Calculated properties

Crystal, Symmetry, System, Functional, Remark, Highest optical phonon frequency at Γ [cm-1]
Ce2SnSiO8, "I-4m2, tetragonal", "+2% biaxial strain in the (110) plane, other dimensions held", DFT-PBE, without LO-TO splitting, 790